Computed values

## MgMn₃Au₂Te₁₂ in #6
r²SCAN results
remark: the magnetic order is undecided
largest atom-resolved magnetic moment: 4.27 μ_B
μ0M: 0.29 T
absolute spin polarisation at the Fermi level: 84 %
energy of the lowest non-ferromagnetic order relative to the ferromagnetic state: 1 meV per magnetic atom

## Co₂ScAl₃O₈ in #212
r2SCAN+U results
largest atom-resolved magnetic moment: 2.51 μ_B
μ0M: 0.00 T
energy of the lowest non-ferromagnetic order relative to the ferromagnetic state: -8 meV per magnetic atom

## Ti₈SnO in #20
r²SCAN results
largest atom-resolved magnetic moment: 0.99 μ_B
μ0M: 0.00 T
absolute spin polarisation at the Fermi level: 0.00 %
energy of the lowest non-ferromagnetic order relative to the ferromagnetic state: -51 meV per magnetic atom

## Re25Co3B12 in Pm
r²SCAN results
largest atom-resolved magnetic moment: 1.26 μ_B
μ0M: 0.00 T
absolute spin polarisation at the Fermi level: 0.00 %
energy of the lowest non-ferromagnetic order relative to the ferromagnetic state: -7 meV per magnetic atom

## CsTa₁₄W₂Si₁₆N₄₀ in #5
r²SCAN results
remark: the magnetic order is undecided
largest atom-resolved magnetic moment: 0.05 μ_B
μ0M: 0.03 T
absolute spin polarisation at the Fermi level: 50 %

## Y₃Si₂ in #65
r²SCAN results
remark: the magnetic order is undecided
largest atom-resolved magnetic moment: 0.20 μ_B
μ0M: 0.09 T
absolute spin polarisation at the Fermi level: 31 %

## Ta4CoSe2 in I4/mmm
r2SCAN+rVV10 results
largest atom-resolved magnetic moment: 1.81 μ_B
μ0M: 0.22 T
absolute spin polarisation at the Fermi level: 1 %
energy of the lowest non-ferromagnetic order relative to the ferromagnetic state: 7.8 meV per magnetic atom

## Ba₃In₃SnB₄N₄ in #156
r²SCAN results
remark: the magnetic order is undecided
largest atom-resolved magnetic moment: 0.08 μ_B
μ0M: 0.03 T
absolute spin polarisation at the Fermi level: 41 %

## Ta₆Ni₁₆Ge₇C in #225
r²SCAN results
remark: the magnetic order is undecided
largest atom-resolved magnetic moment: 0.10 μ_B
μ0M: 0.03 T
absolute spin polarisation at the Fermi level: 28 %
energy of the lowest non-ferromagnetic order relative to the ferromagnetic state: 1.8 meV per magnetic atom

## MgMn₄N₅ in #166
r²SCAN results
largest atom-resolved magnetic moment: 3.38 μ_B
μ0M: 0.00 T
absolute spin polarisation at the Fermi level: 0.00 %
energy of the lowest non-ferromagnetic order relative to the ferromagnetic state: -98 meV per magnetic atom

## Ba₂LaIn₄B₄N₄ in #160
r²SCAN results
remark: the magnetic order is undecided
largest atom-resolved magnetic moment: 0.06 μ_B
μ0M: 0.03 T
absolute spin polarisation at the Fermi level: 57 %

## W₂CoIn in #139
r²SCAN results
largest atom-resolved magnetic moment: 1.30 μ_B
μ0M: 0.00 T
absolute spin polarisation at the Fermi level: 0.00 %
energy of the lowest non-ferromagnetic order relative to the ferromagnetic state: -15.7 meV per magnetic atom

## Sr₂V₃O₉ in #9
r2SCAN+U results
largest atom-resolved magnetic moment: 0.71 μ_B
μ0M: 0.00 T
energy of the lowest non-ferromagnetic order relative to the ferromagnetic state: -4 meV per magnetic atom

## BaSr2Sc6Zr6Sb6S3 in Pmmn
r²SCAN results
remark: the magnetic order is undecided
largest atom-resolved magnetic moment: 0.20 μ_B
μ0M: 0.00 T
absolute spin polarisation at the Fermi level: 0.00 %
energy of the lowest non-ferromagnetic order relative to the ferromagnetic state: 0.0 meV per magnetic atom

## K₂MnAlO₄ in #82
r2SCAN+U results
largest atom-resolved magnetic moment: 3.19 μ_B
μ0M: 0.00 T
energy of the lowest non-ferromagnetic order relative to the ferromagnetic state: -3 meV per magnetic atom

## Li₂CoO₂ in #164
r2SCAN+U+rVV10 results
largest atom-resolved magnetic moment: 2.63 μ_B
μ0M: 0.00 T
energy of the lowest non-ferromagnetic order relative to the ferromagnetic state: -0.7 meV per magnetic atom

## Fe₁₃Al₄Si₉ in #83
r²SCAN results
remark: the magnetic order is undecided
largest atom-resolved magnetic moment: 1.07 μ_B
μ0M: 0.04 T
absolute spin polarisation at the Fermi level: 25 %
energy of the lowest non-ferromagnetic order relative to the ferromagnetic state: 0.0 meV per magnetic atom

## Ta₁₆S₃₃ in #160
r2SCAN+rVV10 results
remark: the magnetic order is undecided
largest atom-resolved magnetic moment: 0.31 μ_B
μ0M: 0.03 T
absolute spin polarisation at the Fermi level: 16 %
energy of the lowest non-ferromagnetic order relative to the ferromagnetic state: -10 meV per magnetic atom

## FeIrP₆ in #12
r²SCAN results
remark: the magnetic order is undecided
largest atom-resolved magnetic moment: 0.87 μ_B
μ0M: 0.08 T
absolute spin polarisation at the Fermi level: 66 %
energy of the lowest non-ferromagnetic order relative to the ferromagnetic state: -3 meV per magnetic atom

## Co2TaAsO6 in R-3
r2SCAN+U+rVV10 results
remark: the magnetic order is undecided
largest atom-resolved magnetic moment: 2.59 μ_B
μ0M: 0.00 T
energy of the lowest non-ferromagnetic order relative to the ferromagnetic state: -2 meV per magnetic atom

## TiFeSb in #62
r²SCAN results
largest atom-resolved magnetic moment: 2.23 μ_B
μ0M: 0.00 T
absolute spin polarisation at the Fermi level: 0.00 %
energy of the lowest non-ferromagnetic order relative to the ferromagnetic state: -51 meV per magnetic atom

## CuTi₁₁O₂₄ in #21
r2SCAN+U results
remark: the magnetic order is undecided
largest atom-resolved magnetic moment: 0.51 μ_B
μ0M: 0.03 T
energy of the lowest non-ferromagnetic order relative to the ferromagnetic state: 0.0 meV per magnetic atom

## MnPt₂Cu in #123
r²SCAN results
largest atom-resolved magnetic moment: 4.03 μ_B
μ0M: 0.00 T
absolute spin polarisation at the Fermi level: 0.00 %
energy of the lowest non-ferromagnetic order relative to the ferromagnetic state: -32 meV per magnetic atom

## U₂Zr₇C₅N₄ in #71
r²SCAN results
largest atom-resolved magnetic moment: 0.57 μ_B
μ0M: 0.00 T
absolute spin polarisation at the Fermi level: 0.00 %
energy of the lowest non-ferromagnetic order relative to the ferromagnetic state: -15 meV per magnetic atom